Simulation summary

r²SCAN+rVV10 run on NdCd(100) on top of CoSn(0001), lattice match 2 finished: ideal work of separation (W_sep) = 3.09 J m⁻², minimum atom–atom distance between film and substrate = 2.51 Å, Φ(NdCd) − Φ(CoSn) = -1.81 eV